tetragonal Hf2PdSb3 (space group P-4m2) by r²SCAN+SOC -> electronic DOS in a window of about ±0.4 eV centered on the Fermi energy 0.480 states/eV per atom